Simulation summary

## BeO (beryllia) (P42/mnm, no. 136), -3% uniaxial strain along [100]
GLLB-SC results
average electron effective mass: 0.60 m_e

## Cs2CdSnTeSe3 (P21)
LDA results
remark: doubtful: it includes the strain energy of another functional's geometry
energy relative to the ordered Cm structure: -2.728 meV per atom

## ZrCo2Al (Fm-3m)
r²SCAN results
V/N: 13.8 A^3/atom

## ZrSe2 (zirconium diselenide) (P4/nmm, no. 129), on the lattice of PuSe2
PBEsol+SOC results
mean density of states in a window of roughly ±0.2 eV centred on EF: 0.555 states/eV per atom

## ordered Ca2Sn0.5Ge0.5Te3 (C2/m, no. 12)
DD-r2SCANH results
calculated Eg: 1.56 eV

## AgCuO2 (P21/c)
PBEsol+DMFT results
largest local d moment surviving at long times in the paramagnet: 0.089 μ_B
largest instantaneous d-electron local moment: 0.801 μ_B
quasiparticle mass enhancement: 1.111

## Hg2CdSTe2 (I-4m2, no. 119)
vdW-DF2 results
ΔEf: -0.28 eV atom⁻¹

## Ba2Pd4AuBi3 (P-4m2, no. 115)
GGA-PBEsol results
remark: without LO-TO splitting
highest Γ-point phonon frequency: 156 1/cm